DFT (PBEsol) gives MnCuTe2 [P-3m1] (on the lattice of MnFeTe2) an electronic DOS in a window of about ±0.2 eV centered on the Fermi energy of 0.785 states/eV per atom, a mean Fermi velocity ⟨vF⟩ of 3.644 10⁵ m/s, a spin polarisation in the vicinity of the Fermi level of -31.26 % and a maximum local spin moment of 2.784 μ_B.
DFT (LDA) gives ordered NiS0.5Se0.5 [P4mm, no. 99] an electronic DOS in a window of about ±0.2 eV centered on the Fermi energy of 1.137 states/eV per atom and a mean Fermi velocity ⟨vF⟩ of 3.198 10⁵ m/s.
DFT (PBEsol) gives Li2PdSb [F-43m] an electronic DOS in a window of about ±0.2 eV centered on the Fermi energy of 0.306 states/eV per atom and a mean Fermi velocity ⟨vF⟩ of 8.172 10⁵ m/s.
revPBE gives NdRh3C [Pm-3m, no. 221] (biaxially strained by +1.5% in the (001) plane, cell otherwise fixed) (remark: doubtful) an electronic DOS in a window of about ±0.2 eV centered on the Fermi energy of 0.186 states/eV per atom.
DFT (PBE) predicts that ordered PtGe0.5Si0.5 [Pmc2_1, no. 26] (biaxially strained by +2% in the (001) plane, cell otherwise fixed) has an electronic DOS in a window of about ±0.2 eV centered on the Fermi energy of 0.268 states/eV per atom, a strain energy per atom of 12.86 meV atom⁻¹ and an average in-plane stress (tensile positive) of 5.925 GPa.
DFT (PBE) gives ScTe [P6_3mc, no. 186] an electronic DOS in a window of about ±0.2 eV centered on the Fermi energy of 1.892 states/eV per atom, a mean Fermi velocity ⟨vF⟩ of 1.300 10⁵ m/s and an energy relative to the NiAs-type phase of 446.2 meV atom⁻¹.
AM05 gives Ca2LaTaN4 [I-4m2, no. 119] (remark: doubtful) an electronic DOS in a window of about ±0.2 eV centered on the Fermi energy of 0.048 states/eV per atom.
DFT (PBE) predicts that Al3Ge2 [P4/mbm] (remark: doubtful) has an electronic DOS in a window of about ±0.2 eV centered on the Fermi energy of 0.447 states/eV per atom.
DFT (PBE) gives BaHf3O6 [P4/mmm, no. 123] an electronic DOS in a window of about ±0.2 eV centered on the Fermi energy of 0.498 states/eV per atom.
DFT (LDA) predicts that D0a TaNi3 has an electronic DOS in a window of about ±0.2 eV centered on the Fermi energy of 0.608 states/eV per atom.
PBEsol+U gives TiWO5 [Amm2, no. 38] (+2.4% (010) biaxial strain) (remark: doubtful) an electronic DOS in a window of about ±0.2 eV centered on the Fermi energy of 0.092 states/eV per atom.
DFT (PBEsol) predicts that awaruite (Ni3Fe) (+1.2% (001) biaxial strain) has an electronic DOS in a window of about ±0.2 eV centered on the Fermi energy of 0.755 states/eV per atom, a mean Fermi velocity ⟨vF⟩ of 3.161 10⁵ m/s, a spin polarisation in the vicinity of the Fermi level of -60.26 %, a maximum local spin moment of 2.844 μ_B, a strain energy per atom of 2.643 meV atom⁻¹ and an average in-plane stress (tensile positive) of 3.282 GPa. In the lab, unstrained Fe0.25Ni0.75 (Pm-3m) shows an ordered moment of 3.1 μB (single crystal, for Fe, 300 K, atomically ordered, neutron scattering).
MS2 gives SrTiSi2 [Pmc2_1, no. 26] (pressure: 8 GPa) an electronic DOS in a window of about ±0.2 eV centered on the Fermi energy of 0.632 states/eV per atom.
DFT (PBEsol) predicts that CsFe2SiAs [I4mm, no. 107] (+0.5% (001) biaxial strain) has an electronic DOS in a window of about ±0.2 eV centered on the Fermi energy of 0.889 states/eV per atom, a spin polarisation in the vicinity of the Fermi level of -69.10 %, a maximum local spin moment of 1.330 μ_B, a strain energy per atom of 0.160 meV atom⁻¹ and an average in-plane stress (tensile positive) of 0.287 GPa.
DFT (LDA) gives AuCu3-type LaPb3 an electronic DOS in a window of about ±0.2 eV centered on the Fermi energy of 0.663 states/eV per atom.
DFT (LDA) predicts that V6SnSb [Pm-3, no. 200] has an electronic DOS in a window of about ±0.2 eV centered on the Fermi energy of 0.998 states/eV per atom.
DFT (PBE) gives ZrIr4Ga [F-43m, no. 216] an electronic DOS in a window of about ±0.2 eV centered on the Fermi energy of 0.976 states/eV per atom.
revPBE gives Sc2PI3 [P4/mmm, no. 123] an electronic DOS in a window of about ±0.2 eV centered on the Fermi energy of 0.457 states/eV per atom.
DFT (PBEsol) predicts that Pb2Ag2CTe [P-6m2, no. 187] (constrained to the Ba2Ag2CTe lattice) has an electronic DOS in a window of about ±0.2 eV centered on the Fermi energy of 0.368 states/eV per atom.
DFT (PBE) predicts that PbVO2Se [P4/mmm, no. 123] has an electronic DOS in a window of about ±0.2 eV centered on the Fermi energy of 0.373 states/eV per atom, a spin polarisation in the vicinity of the Fermi level of 89.17 % and a maximum local spin moment of 1.143 μ_B.
DFT (PBE) predicts that NbSi4C5 [I-4m2] (+1% uniaxial strain along [001]) has an electronic DOS in a window of about ±0.2 eV centered on the Fermi energy of 0.315 states/eV per atom, a strain energy per atom of 0.937 meV atom⁻¹ and a tension-positive uniaxial stress of 2.711 GPa.
DFT (r2SCAN) predicts that Nb3As [Pm-3n, no. 223] (remark: doubtful) has an electronic DOS in a window of about ±0.2 eV centered on the Fermi energy of 0.408 states/eV per atom.
GFN1-xTB (tight binding) gives ordered Si2.5Ge0.5C2 [R3m, no. 160] (pressure: 8 GPa) an electronic DOS in a window of about ±0.2 eV centered on the Fermi energy of 0.174 states/eV per atom.
DFT (LDA) predicts that HfCoNiSi2 [I-4m2] has an electronic DOS in a window of about ±0.2 eV centered on the Fermi energy of 0.790 states/eV per atom and a maximum local spin moment of 0.000 μ_B.
RPBE predicts that NiCu5 [P4/mmm, no. 123] has an electronic DOS in a window of about ±0.2 eV centered on the Fermi energy of 0.515 states/eV per atom.
DFT (PBE) predicts that NiAg [R-3m] (+1% uniaxial strain along [0001]) (remark: doubtful) has an electronic DOS in a window of about ±0.2 eV centered on the Fermi energy of 0.998 states/eV per atom.
DFT (PBE) predicts that WReTe4 [P-6m2, no. 187] has an electronic DOS in a window of about ±0.2 eV centered on the Fermi energy of 0.428 states/eV per atom, a spin polarisation in the vicinity of the Fermi level of 51.76 % and a maximum local spin moment of 0.813 μ_B.
DFT (PBE) gives ordered Ta0.5Nb0.5W [F-43m, no. 216] (pressure: 12 GPa) an electronic DOS in a window of about ±0.2 eV centered on the Fermi energy of 0.638 states/eV per atom and a mean Fermi velocity ⟨vF⟩ of 7.340 10⁵ m/s.
DFT (r2SCAN) gives AuAlBr4 [R-3m, no. 166] an electronic DOS in a window of about ±0.2 eV centered on the Fermi energy of 0.842 states/eV per atom.
PBE+D3(BJ) gives Hf3S3Te2Se [P31m] (+2% uniaxial strain along [11-20]) (remark: doubtful) an electronic DOS in a window of about ±0.2 eV centered on the Fermi energy of 0.073 states/eV per atom.
LAK gives Se [Pm-3m] (at 1 GPa) an electronic DOS in a window of about ±0.2 eV centered on the Fermi energy of 0.461 states/eV per atom and a mean Fermi velocity ⟨vF⟩ of 16.48 10⁵ m/s.
LAK gives MgCu2 [Fd-3m, no. 227] (pressure: 15 GPa) an electronic DOS in a window of about ±0.2 eV centered on the Fermi energy of 0.403 states/eV per atom.